[r2SCAN] As12 Ca1 Rh4 (Im-3): V/N = 18.6 Å³ per atom
[r2SCAN+rVV10] K4 Pu1 Se8 Y3 (R-3m): energy separation between the spin-up and spin-down valence band maxima = 0.95 eV, energy of the other spin channel's band edge above the conduction band minimum = 0.55 eV
[r2SCAN] C3 Nb2 Ta1 (C2/m): rigidity modulus = 220 GPa, Young's modulus = 538 GPa, transverse contraction ratio = 0.22, ρ_calc = 9.95 g/cm3, K = 321 GPa, universal anisotropy index A^U = 0.23
[r2SCAN+U] Ca2CoHfO6 (P21/c): largest magnetic moment from the spin density integrated over an atomic sphere = 1.00 μB, energy of the lowest competing magnetic order relative to the lowest altermagnetic order = -1.3 meV per magnetic atom
[r2SCAN+U shifted to the HSE06 gap] Cr1 F6 Li2 Sn1 (P1): principal refractive index at 589 nm (29° from b) = 1.61, principal refractive index at 589 nm (axis inclined 40° to c) = 1.64, n(589 nm) at 40° from the a axis = 1.65
[r2SCAN+rVV10] Ag1 Au1 Ba1 Se4 Sn1 (C2): K/G = 2.73, longitudinal sound velocity = 2.81 km/s, transverse elastic wave velocity v_t = 1.39 km/s, average acoustic velocity = 1.56 km/s, Debye temp. = 153 K, κ_min = 0.33 W/(m K)
[r2SCAN] Ga5 In1 Sr5 (P-6m2): rigidity modulus = 20.4 GPa, Young's modulus = 51.6 GPa, transverse contraction ratio = 0.26, ρ_calc = 4.86 g/cm3, K = 36.3 GPa, universal anisotropy index A^U = 0.01
[r2SCAN+rVV10] Br3 F6 V1 (P-1): V/N = 18.8 Å³ per atom
[r2SCAN+rVV10 shifted to the HSE06 gap] Ni(IO3)2·2H2O (Pbca): absorption threshold for vertical transitions at α = 1 μm⁻¹ = 4.25 eV, calculated absorption onset relative to the band gap = 0.43 eV, absorption threshold for vertical transitions at α = 10 μm⁻¹ = 5.15 eV, direct contribution to the absorption coefficient at 589 nm = 0.00 per μm, ideal solar cell efficiency for a 0.5 μm thick absorber with direct absorption only = 0.0 %
[r2SCAN+rVV10] Tl2SrInI6 (R3): net magnetization = 0.00 μB per atom
[r2SCAN+rVV10] K2SnSeS (P21/m): E_hull = 86 meV per atom, crystal binding energy relative to isolated atoms = 3.25 eV/atom, ρ_calc = 3.11 g/cm3, formation energy with SOC = -1.031 eV/atom
[r2SCAN+rVV10 shifted to the HSE06 gap] KLiCe2Se4 (Cmcm): refractive index n (λ → ∞) = 2.16, optical dielectric constant = 4.68, index of refraction at 589 nm = 2.25, Δn(λ → ∞) = 0.038, birefringence at 589 nm = 0.043, absorption threshold for vertical transitions at α = 1 μm⁻¹ = 3.06 eV
[r2SCAN] Ta2V3Ru (R-3m): C11 = 347 GPa, C12 = 163 GPa, C13 = 182 GPa, C33 = 382 GPa, C44 = 101 GPa, C14 = 9.8 GPa
[r2SCAN] Ba1 In1 Pd3 (Imma): C44 = 21.5 GPa, C55 = 40.7 GPa, C66 = 26.8 GPa
[r2SCAN+U+rVV10 shifted to the HSE06 gap] Cl1 Fe1 O1 (Pmmn): refractive index n (λ → ∞) = 2.11, optical dielectric constant = 4.46, index of refraction at 589 nm = 2.23, Δn(λ → ∞) = 0.112, birefringence at 589 nm = 0.143, constringence = 11
[r2SCAN] Al3 Fe2 La1 (P6/mmm): volume-normalized absorption cross section of a small nanosphere in water (400–700 nm) = 16 μm²/μm³, volume-normalized absorption cross section of a small nanosphere in water (700–1350 nm) = 5.8 μm²/μm³
[r2SCAN] Ca2 In1 Ni4 Sb3 (P-4m2): bandwidth of hyperbolic dispersion = 0.00 eV, average imaginary part of the interband relative permittivity (800–2500 nm) = 22
[r2SCAN] Cu1 Pd2 Pt2 (Immm): bulk modulus K = 213 GPa
[r2SCAN] Ag4 Sr1 Y3 (P4/mmm): Y 4d orbital occupancy per atom = 2.2, occupied Y 4d band centre relative to E_F = -1.72 eV, Ag 4d orbital occupancy per atom = 9.8, occupied Ag 4d band centre relative to E_F = -5.11 eV
[r2SCAN] Al1 Si5 Sr4 Zn2 (P-6m2): optical reflectivity R at 450 nm = 37 %, optical reflectivity R at 550 nm = 33 %, optical reflectivity R at 633 nm = 34 %, optical reflectivity R at 650 nm = 36 %
[r2SCAN] BaZnGa6 (P4/mmm): mean Bader effective charge Q_B of Ba = 1.19 e, mean Bader effective charge Q_B of Zn = -0.15 e, mean Bader effective charge Q_B of Ga = -0.17 e
[r2SCAN] Al1 La2 Zn7 (P-4m2): Bader volume averaged over La sites = 23.1 Å3, Bader volume averaged over Zn sites = 19.1 Å3, Bader volume averaged over Al sites = 15.2 Å3
[r2SCAN] Bi2 Pd9 Zr1 (P4/mmm): Bader volume averaged over Zr sites = 12.4 Å3, Bader volume averaged over Pd sites = 16.8 Å3, Bader volume averaged over Bi sites = 19.1 Å3
[r2SCAN+rVV10 shifted to the HSE06 gap] Ca2 Ge1 S4 (Fddd): refractive index n (λ → ∞) = 2.16, optical dielectric constant = 4.65, index of refraction at 589 nm = 2.24, Δn(λ → ∞) = 0.063, birefringence at 589 nm = 0.077, constringence = 19